First-principles data

hybrid DFT (HSE06) run on ordered Mg0.125Zn0.875Se (F-43m, #216), bismuth substituting for selenium (Bi_{Se}), ordered alloy, 16e site, 4 Zn neighbours at a mean 2.47 Å finished: distance from the Bi atom to its nearest neighbour, Zn (charge -1) = 2.58 Å, displacement of the Bi atom from the lattice site (charge -1) = 0.01 Å